HfO₂ (hafnium oxide) (Pca2₁), H–F complex (Hᵢ–F_{O}), q = -2, 3-coordinate O site, point group C1 | PBEsol at r²SCAN's lattice | length of the shortest H–Hf bond at the defect center in a supercell of 96 lattice sites with single-k-point sampling 1.915 Å | defect bond length d_F-H from a single-k-point calculation in the 96-site supercell 2.190 Å